Calculated properties

crystal & symmetry & case & method & remark & result & experimental value \\
\hline
Ti$_9$Al$_4$Ga$_2$ & Cm & - & GGA-PBEsol & - & electronic density of states near the Fermi level (within about 0.4 eV) 0.934 states/eV per atom; near-E$_F$ spin polarization -1.04 %; maximum spin magnetic moment on a single atom 0.375 μB; ΔE$_{mix}$ vs. R-3m Ti$_3$Al$_2$ and R-3m Ti$_3$Ga$_2$ 0.102 meV per atom & - \\
V2Mo2Al3 & R-3m & - & r²SCAN & - & cell parameter a 4.342 angstrom; cell parameter along the c axis 18.58 angstrom; crystal density 6.151 g cm⁻³; average nearest-neighbor distance 2.593 angstrom; smallest interatomic separation 2.560 angstrom & - \\
Sr$_2$Ni$_4$Mg$_3$Zn$_3$ & Cmmm & - & AM05 & - & electronic density of states near the Fermi level (within about 0.4 eV) 0.519 states/eV per atom & - \\
Cu3Au-type MgPt$_3$ (111) & - & 6.8 Å film & r²SCAN & - & WF 4.97 eV & - \\
PdAgZn$_2$ & P4/mmm & - & PET-MAD-S 1.6 (machine-learned potential) & - & second-order elastic constant C$_{44}$ 61.39 GPa; ν (Hill average) 0.394; polycrystalline longitudinal sound velocity 3.650 km/s; shear sound speed (polycrystalline) 1.526 km/s; Debye temperature from elastic constants 209.3 K & - \\
Ti$_2$FeIr (110) & P4/mmm & 6.3 Å film & r²SCAN & doubtful & magnetic moment per atom 0.20 μ_B/atom & - \\
Ga2Al & P4/mmm & neutral Ga-on-Al antisite, 54-atom cell & r2SCAN+SOC & - & electronic density of states near the Fermi level (within about 0.4 eV) 0.363 states/eV per atom & - \\
In$_6$PAs$_5$ & R3 & tin incorporated on the arsenic sublattice (site 2 of 3), 1 in 20 & MS-B86bl & doubtful: it includes the strain energy of another functional's geometry & substitution energy 1.46 eV & - \\
Y3Au2Al & P4/mmm & neutral B interstitial, 24-atom cell & HSE06 & - & electronic density of states near the Fermi level (within about 0.4 eV) 0.446 states/eV per atom & - \\
TaRhAl2 & P4/mmm & (110) surface, 4.1 Å film & HSE06 & doubtful: it includes the strain energy of another functional's geometry & γ$_{surf}$ 2.00 J/m^2 & - \\
CdSn$_5$Te$_5$S & Cm & - & GGA-PBEsol & doubtful: the cell and its end members may not have kept one structure & ΔE$_{mix}$ vs. C2/m CdSn$_5$Te$_6$ and C2/m CdSn$_5$S$_6$ 16.71 meV per atom & - \\
Y5HfN6 & C2/m & - & HSE06 & - & electronic density of states near the Fermi level (within about 0.4 eV) 0.110 states/eV per atom & - \\
Ag2Te3Mo3O16 & C2 & neutral O vacancy (site 4 of 8), 24-atom cell & DD-r2SCANH & - & calculated widest gap in the density of states around E$_F$ 2.783 eV; calculated energy gap between occupied and unoccupied states 2.783 eV & undoped Ag2Te3Mo3O16 (C2): band gap = 2.85 eV \\
V4NiGa & Cmmm & (010) surface, 12.4 Å film & r2SCAN+SOC & - & electronic density of states near the Fermi level (within about 0.2 eV) 1.055 states/eV per atom & - \\
Zn$_3$SeTe$_2$ & Pmm2 & antimony incorporated on the tellurium sublattice (site 2 of 3), 1 in 8 & SevenNet-0 (machine-learned potential) & - & substitution energy 0.96 eV & - \\
strontium orthovanadate (100) & C2 & 8.7 Å film & r²SCAN & doubtful: it includes the strain energy of another functional's geometry & γ$_{surf}$ 0.79 J/m^2 & - \\
Sc$_4$PtIn$_3$ & P4/mmm & - & GGA-PBEsol & - & formation energy -0.68 eV atom⁻¹ & - \\
alpha-As2Te3 & C2/m & Zr substituting for Te (site 1 of 3), 1 in 18 & LDA & doubtful: it includes the strain energy of another functional's geometry & substitution energy -0.09 eV & - \\
In6N3PAs2 & P31m & (10-10) surface, 17.3 Å film & r²SCAN & - & γ$_{surf}$ 0.12 J/m^2 & - \\
Sc$_3$AgZn$_8$ & P3m1 & - & PET-OMat-S (machine-learned potential) & - & incompressibility 79 GPa & - \\
BaSrPbF$_6$ & Imm2 & - & PET-MAD-S 1.6 (machine-learned potential) & - & mean atomic volume 17.8 Å^3/atom & - \\
Sr$_2$MgZnBi$_4$ (100) & I-4m2 & 4.5 Å film & GGA-PBEsol & - & γ$_{surf}$ 0.51 J/m^2 & - \\
Pt$_2$Pd$_3$ & I4/mmm & gold incorporated on the palladium sublattice (next to 8 Pd and 4 Pt), 1 in 15 & r2SCAN+SOC & - & electronic density of states near the Fermi level (within about 0.4 eV) 1.446 states/eV per atom & - \\
ScPdIn$_2$ (110) & C2/m & 6.7 Å film & HSE12 & - & WF 4.02 eV & - \\
Pd$_3$As$_2$ (010) & Ibam & 10.2 Å film & r²SCAN & - & γ$_{surf}$ 0.69 J/m^2 & - \\
La$_2$Rh$_3$Ge & R-3m & neutral germanium vacancy, 24-atom cell, from the pure elements & SevenNet-l3i5 (machine-learned potential) & - & formation enthalpy 2.78 eV & - \\
Th3P4-type U$_3$Sb$_4$ & - & - & HSE06 & doubtful: the moment doesn't fit the electron count, so bands are partly filled on this k-mesh & calculated energy gap between occupied and unoccupied states 0.000 eV; maximum spin magnetic moment on a single atom 2.518 μB & ordered moment = 2.36 μB (Th3P4 type, for U, U5-6 sites, net moment along [001]) \\
Cu$_2$ZnGeTe$_4$ & I-4 & niobium incorporated on the germanium sublattice, 1 in 4 & rMS-RPBEl & doubtful: it includes the strain energy of another functional's geometry & substitution energy 0.60 eV & - \\
Cd$_2$ZnSe$_3$ & Imm2 & bromine incorporated on the selenium sublattice (next to 2 Cd and 2 Zn), 1 in 15 & LDA & doubtful: it includes the strain energy of another functional's geometry & substitution energy 0.63 eV & - \\
Ag3AsO4 & P-43n & - & MS1 & - & electronic density of states near the Fermi level (within about 0.4 eV) 0.294 states/eV per atom & - \\
Co$_2$GaGe & Fm-3m & - & PBEsol+DMFT & - & largest local d moment surviving at long times in the paramagnet 0.341 μB; largest instantaneous d-shell moment m$_{inst}$ 1.370 μB; quasi-particle mass in units of the bare band mass 1.648 & - \\
AlB2-type chromium diboride & - & antimony incorporated on the chromium sublattice, 1 in 8 & GGA-PBEsol & - & electronic density of states near the Fermi level (within about 0.4 eV) 0.644 states/eV per atom; near-E$_F$ spin polarization 29.38 %; total spin magnetic moment of the cell 8.769 μB; maximum spin magnetic moment on a single atom 1.454 μB & - \\